Simulation summary

When Rb3NaCr2O8 (P-3m1, no. 164) is calculated with r2SCAN shifted to the HSE06 gap, the onset of direct absorption at 1 per μm is 4.57 eV, the calculated onset above band gap is 0.03 eV, the onset of direct absorption at 10 per μm is 4.65 eV, the direct absorption at 589 nm is 0.00 per μm and the efficiency of an ideal solar cell 0.5 μm thick by direct absorption is 0.0 %.